Computed values

## Y$_2$ErAuZn$_2$ (space group P$\bar{3}$m1, No. 164)
PBEsol+SOC results
density of states within about 0.2 eV of the Fermi energy: 1.503 states/eV per atom
largest atomic spin magnetic moment: 2.316 μ_B
maximum absolute local orbital moment: 3.214 μ_B

## Ti$_3$Se$_2$S$_4$ (space group C2/m, No. 12), pressure: 2 GPa
r2SCAN+D3(BJ) results
density of states within about 0.2 eV of the Fermi energy: 0.148 states/eV per atom

## Zn$_5$Ag (space group P4/mmm, No. 123)
HSE12s results
density of states within about 0.2 eV of the Fermi energy: 0.236 states/eV per atom

## Pt$_5$Ag$_3$ (space group R$\bar{3}$m, No. 166)
r2SCAN+D3(BJ) results
density of states within about 0.2 eV of the Fermi energy: 0.630 states/eV per atom